Computed values

[HSE06] Cs2TeCl4Br2 (space group I4/mmm), neutral Cl vacancy, 36-atom cell, from the pure elements (remark: doubtful: it includes the strain energy of another functional's geometry): formation energy E_f = 1.74 eV
[PBEsol+DMFT] Sc3Zr3MnSb2 (space group P-62m, No. 189): largest persistent d-electron local moment in the paramagnet = 1.087 μB, largest unscreened (instantaneous) d-shell local moment = 2.307 μB
[HSE06] CuIn3 (1 1 0) (space group P21/m, No. 11), 10.6 Å thick film: theoretical E_gap = 0.00 eV
[HSE06+D3(BJ)] Zr2VS4Te2 (space group Cm, No. 8): net spin moment = 0.18 μB/atom